Q: What does PBEsol give for tungsten molybdenum nitride (WMoN2) in R3?
A: The ΔE_f is -0.5 eV atom⁻¹.

Q: What does HSEsol give for a neutral Sc-on-Y antisite (site 1 of 2) in Y2Sc2InN5 in R3m (30-atom cell)?
A: The calculated largest energy gap near the Fermi level is 1.485 eV and the calculated gap between the highest occupied and lowest unoccupied levels is 1.485 eV.

Q: What does revPBE give for substitutional niobium on the tantalum site in tantalum diarsenide (TaAs2) in C2/m (8.33% Nb)?
A: The calculated gap between the highest occupied and lowest unoccupied levels is 0.000 eV.

Task: estimate the MACE-MPA-0 (machine-learned potential) result for the (010) surface of PtNiSi2 in Pmc21 (11.7 Å film).
Answer: surface energy per unit area 1.8 J m⁻²

Task: estimate the PBE result for Cs2Al2SO3 in R-3m.
Answer: aggregate shear-wave velocity V_S 2.954 km s⁻¹ and elastic Debye temperature θ_D 355.1 K

Q: What does AM05 give for Mo substituting for Ti in Ti2CN in R-3m (25% Mo)?
A: The mean density of states in a window of roughly ±0.4 eV centred on E_F is 0.353 states/eV per atom.

Task: estimate the PET-OMAD-S (machine-learned potential) result for intermetallic Ag3Zn (111) in Pm-3m (6.9 Å film).
Answer: surface energy per unit area 1.0 J m⁻²

Task: estimate the HSE06@PBE result for the (010) surface of Ge5STe4 in Cm (8.1 Å film).
Answer: calculated band gap E_g 1.0 eV